Calculated properties

monoclinic hafnia in P2₁/c, defect pair of a substitutional carbon impurity at the oxygen site and a substitutional carbon impurity at the oxygen site, charge -1, at a 4-fold site of O and a 3-fold site of O, C1 symmetry by DFT (r2SCAN) → d(C–C) at the defect 1.475 angstrom, total spin magnetic moment 1 Bohr magnetons
4H-silicon carbide, defect pair of a substitutional magnesium impurity at the silicon site and a carbon-on-silicon antisite defect, 4H polytype, charge 0, C1 but nearly Cs symmetry by HSE06 at r²SCAN's lattice (remark: the ground state's spin is unsure) → shortest C–C bond length at the defect 1.417 angstrom
cubic diamond (carbon), defect pair of a carbon self-interstitial and a silicon substitutional, charge -2, Cs symmetry by HSE06 at r²SCAN's lattice → shortest C–C bond length at the defect 1.324 angstrom